Simulation summary

Crystal & Symmetry & System & Functional & Remark & Substitutional energy [eV] \\
\hline
BiAs3Se6 & P21/m & Sb substituting for Se (site 2 of 6), 1 in 24 & DFT (PBEsol) & - & 1.11 \\
ordered Ga0.75Al0.25Sb & No. 6 & indium dopant on an aluminum site, 1 in every 4 substituted & SevenNet-0 (machine-learned potential) & - & 0.22 \\
B4PAsSb2 & No. 25 & nitrogen dopant on an arsenic site, 1 in every 8 substituted & DFT (r2SCAN) & - & 2.14 \\
Al7Ti3 & No. 2 & tin dopant on an aluminum site (site 3 of 4), 1 in every 21 substituted & r2SCAN+SOC & doubtful: it includes the strain energy of another functional's geometry & 0.84 \\
Bi2SnBa2 & No. 9 & lanthanum dopant on a barium site (7-fold site), 1 in every 12 substituted & N12 & doubtful: it includes the strain energy of another functional's geometry & 0.08 \\
SnSi2As4 & No. 111 & indium dopant on a tin site, 1 in every 4 substituted & hybrid DFT (HSE06) & doubtful: it includes the strain energy of another functional's geometry & 0.18 \\
PtCoO2 & R-3m & Mo substituting for Co, 1 in 7 & DFT (r2SCAN) & - & 0.46 \\
Ga4IrRu2Sr & No. 166 & nickel dopant on an iridium site, 1 in every 4 substituted & hybrid DFT (HSE06) & - & 0.13 \\
ordered GeS1.5Se0.5 & No. 8 & arsenic dopant on a selenium site, 1 in every 6 substituted & HSE06+D3(BJ) & doubtful: it includes the strain energy of another functional's geometry & 1.55 \\
Y4AsSe3 & Pm-3m & La substituting for Y (next to 2 As and 4 Se), 1 in 16 & hybrid DFT (HSE06) & - & -0.13 \\
Ga5P3Se3 & Pm & Cl substituting for Se (3-fold site), 1 in 9 & hybrid DFT (HSE06) & doubtful: it includes the strain energy of another functional's geometry & 1.39 \\
Tl2CaO4 & No. 63 & cadmium dopant on a calcium site, 1 in every 6 substituted & r2SCAN+SOC & doubtful: it includes the strain energy of another functional's geometry & 4.35 \\